Calculated properties

With r²SCAN with HSE06 band edges, we obtain for a native vanadium interstitial in Ba3(VO)2(PO4)4 (P-1) (in equilibrium with the host's decomposition products) (remark: further charges may be stable) an energy of defect formation with the Fermi level at the gap centre of 1.60 eV.

With r²SCAN with HSE06 band edges, we obtain for an aluminum dopant on a titanium site in NaCuTiS3 (Pnma) (optimal growth conditions for forming the defect) (remark: further charges may be stable) an energy of defect formation with the Fermi level at the gap centre of 0.64 eV.

With r²SCAN with HSE06 band edges, we obtain for a nitrogen dopant on a tin site in antiperovskite Ca3SnO (optimal growth conditions for forming the defect) an energy of defect formation with the Fermi level at the gap centre of 3.17 eV.

Calculations on a fluorine dopant on a sulfur site in MoS2 (P63/mmc) (optimal growth conditions for forming the defect) with r²SCAN+rVV10 with HSE06 band edges (remark: The perfect crystal gains by a distortion that a defect or a carrier set off in another calculation, so it is probably unstable at 0 K, and these numbers are for the undistorted form) yield an energy of defect formation with the Fermi level at the gap centre of 1.36 eV.

With r²SCAN with HSE06 band edges, we obtain for a substitutional iron impurity in Ge (optimal growth conditions for forming the defect) (remark: further charges may be stable) an energy of defect formation with the Fermi level at the gap centre of 1.95 eV.

Calculations on a cerium dopant on a germanium site in beta-Ge3N4 (in equilibrium with the host's decomposition products) with r²SCAN with HSE06 band edges yield an energy of defect formation with the Fermi level at the gap centre of 2.65 eV.

With r²SCAN+rVV10 with HSE06 band edges, we obtain for a cobalt dopant on a cadmium site in wurtzite CdS (P63mc) (optimal growth conditions for forming the defect) an energy of defect formation with the Fermi level at the gap centre of 0.20 eV.

With r²SCAN with HSE06 band edges, we obtain for an antimony dopant on a tellurium site in Ta2O3(TeO3)2 (P21/c) (4e (0.13, 0.64, 0.82), under optimal growth conditions for forming this defect) an energy of defect formation with the Fermi level at the gap centre of 0.77 eV.

With r²SCAN with HSE06 band edges, we obtain for a germanium antisite on the antimony site in ScGeSbO6 (P42nm) (optimal growth conditions for forming the defect) (remark: further charges may be stable) an energy of defect formation with the Fermi level at the gap centre of 1.08 eV.

With r²SCAN+rVV10 with HSE06 band edges, we obtain for a vacancy on the tellurium sublattice in ordered ZnTe0.5Se0.5 (I-42d) (optimal growth conditions for forming the defect) an energy of defect formation with the Fermi level at the gap centre of 2.34 eV.

Calculations on a nitrogen dopant on an oxygen site in ordered Mg0.5Hg0.5O (R-3m) (in equilibrium with the host's decomposition products) with r²SCAN with HSE06 band edges yield an energy of defect formation with the Fermi level at the gap centre of 4.88 eV.

With r²SCAN+rVV10 with HSE06 band edges, we obtain for a vacancy on the copper sublattice in CuGaTeSe (Cc) (optimal growth conditions for forming the defect) an energy of defect formation with the Fermi level at the gap centre of -0.23 eV.

With r²SCAN with HSE06 band edges, we obtain for an oxygen dopant on a nitrogen site in Sr2ZnN2 (I4/mmm) (optimal growth conditions for forming the defect) (remark: further charges may be stable) an energy of defect formation with the Fermi level at the gap centre of 0.61 eV.

Calculations on Ag vacancy in Ag2InAlO4 (P-3m1) (in equilibrium with the phases into which the crystal would decompose) with r²SCAN with HSE06 band edges (remark: further charges may be stable) yield an energy of defect formation with the Fermi level at the gap centre of 1.42 eV.

With r²SCAN with HSE06 band edges, we obtain for Ce on Si's site in diamond cubic Si (Fd-3m) (in the growth that favours it most) an energy of defect formation with the Fermi level at the gap centre of 4.14 eV.

Calculations on a selenium antisite on the cadmium site in ordered CdSe0.5S0.5 (P3m1) (growth environment in which the defect forms most readily, lattice site 1b (1/3, 2/3, 0.48)) with r²SCAN+rVV10 with HSE06 band edges (remark: further charges may be stable) yield an energy of defect formation with the Fermi level at the gap centre of 1.60 eV.